First-principles data

[r²SCAN+rVV10] tetragonal InNaTe₂ (space group I4̄2d, no. 122): shear modulus = 5 GPa, elastic modulus (E) = 14 GPa
[r²SCAN+D4] triclinic Sc₂LuTe₂Br₅ (space group P1̄, no. 2): theoretical Eg = 0.72 eV
[PBE] hexagonal Zr₃N₄ (space group P6₃/m, no. 176): enthalpy of formation = -1.43 eV/atom
[r2SCAN] LiSb(BO3)2 (space group P63/m): theoretical direct band gap = 4.30 eV
[r²SCAN+rVV10] tetragonal CuPbCs₂Cl₆ (space group I4/mmm, no. 139): transport spin polarization for the optimal current direction = 0.0 %, maximal altermagnetic spin-splitting energy = 0.00 eV, average altermagnetic spin splitting = 0.000 eV
[HSEsol] Te2Cl (space group Pnma): enthalpy of formation = -0.25 eV/atom
[optB86b-vdW] rhombohedral Pb₃Te₂Br₂ (space group R3̄m, no. 166): enthalpy of formation = -0.59 eV/atom
[r²SCAN+U] rhombohedral Ni₃Zn₂F₁₂ (space group R3̄, no. 148) (remark: the magnetic order is undecided): magnetization M = 0.24 μB per atom
[vdW-DF-cx] rock-salt CaSe (space group Fm3̄m, no. 225): crystal density = 3.88 g/cm3 [expt.: density = 3.8 g/cm³]
[r²SCAN+rVV10] V6NiGa (space group Pm-3): volume per atom = 12.8 Å3/atom
[PBE] orthorhombic WCrFeO₆ (space group Cmmm, no. 65): theoretical Eg = 0.08 eV
[r2SCAN] hexagonal Ca₂NI (space group P6₃/mmc, no. 194): magnetization M = 0.00 μB per atom